Calculated properties

r²SCAN run on wurtzite AlN (No. 186), C_Al, charge +2, Cs symmetry, atom: the defect's C, with 3 N as neighbours finished: on-site force constant along the stiffest axis (all other atoms fixed) = 40.0 eV/Å², on-site force constant along the intermediate principal axis (all other atoms fixed) = 39.6 eV/Å², lowest eigenvalue of the single-atom Hessian (all other atoms frozen) = 24.1 eV/Å²
rev-vdW-DF2 run on α-cristobalite SiO2(101) with 4.9 single silanols per nm², band of the symmetric Ru-C stretch of CH bonded to two C and Ru (one mode per cell) at the reacting site before the step O-Ru(C5H5)* + H2O → O-Ru(OH)* + CpH (earlier: RuCp2 binds at O-H and loses Cp as CpH), 1.6 nm² cell (remark: such values missed their lab check in r2SCAN+rVV10; less sure, as it couples to atoms that were held) finished: ν̃_harm = 421 cm^-1
r²SCAN+rVV10 run on tetragonal (P42/nmc) HfO2 with Sr on 6.25% of the cation sites and Ta on 12.5% of the cation sites, stress-free, one quasi-random Hf26Ta4Sr2O64 cell (remark: not checked against measurements; the tetragonal cell is distorted, and is tetragonal only on average) finished: theoretical Eg (counting any defect levels) = 3.9 eV
PBEsol on HSE06 geometries run on cubic Y2O3 (Ia-3), Al on Y's site next to interstitial H, charge +2, spin 1/2, on the Y site with 6 O at a mean 2.28 Å, about C1 symmetry, nucleus: Al with 4 O at 1.80 to 1.82 Å, part of the defect, 3.09 Å from the atom with the most spin (remark: the sign means little, as η is near 1) finished: ²⁷Al CQ = 5.70 MHz